[r2SCAN+rVV10] MgAl2SiP4 (I-42m), temperature: 800: c-axis lattice thermal conductivity at 800 K from the Boltzmann transport equation with r2SCAN = 13.12 W/(m K)